Calculated properties

GaAl5NP3As2 in #6 by GFN1-xTB (tight binding) → volume 20.0 Å³ per atom
GaMnMoC in #164 by PET-OMat-S (machine-learned potential) (remark: without LO-TO splitting) → top optical phonon 623 cm⁻¹